{"formula": "otherwise hydrogen-terminated Si(110) surface", "case": "reaction Ge2H6(g) → GeH3* + GeH3* (dissociative adsorption) at two bonded surface atoms (bare Si and bare Si), 1.25 nm² cell", "xc": "HSE06-D3(BJ)//r2SCAN+rVV10 with a ωB97M-V cluster correction", "remark": "r2SCAN+rVV10 missed its lab check on barriers; other bonds change too; the product isn't quite the equation's", "reverse barrier [eV]": 1.30}
{"formula": "α-cristobalite SiO2(101) with 4.9 single silanols per nm²", "case": "reaction O-SiH2(NHtBu)* + NH3 → O-SiH2(NH2)* + tBuNH2 (co-reactant's ligand exchange; following O-H* + SiH2(NHtBu)2 → O-SiH2(NHtBu)* + tBuNH2; the grafted Si is bonded to one O of the surface), 1.63 nm² cell", "xc": "ωB97M-V//r2SCAN+rVV10", "remark": "r2SCAN+rVV10 missed its lab check on barriers; a higher saddle may lie on the way; a lower path may exist; the by-product is still bonded", "reverse activation energy from the adsorbed products [eV]": 0.29}
{"formula": "(2×1) Ge(100) with one hydrogen atom chemisorbed on each atom of the surface dimers", "case": "etch step (*Ge)GeF3 + HF(g) → *GeH + GeF4(g) (HF breaking the last Ge-Ge back bond; once the site has reacted with 2 HF), 1.28 nm² cell", "xc": "HSE06-D3(BJ)//r2SCAN+rVV10 with a ωB97M-V cluster correction", "remark": "r2SCAN+rVV10 missed its lab check on barriers; a lower path may exist; may include the relief of strain in an etched pit", "reverse activation energy relative to the adsorbed products [eV]": 1.43}